Computed values

At the PBE+U level, GdNi₂B₂ (space group C2/c) shows an E_f of -0.5 eV/atom.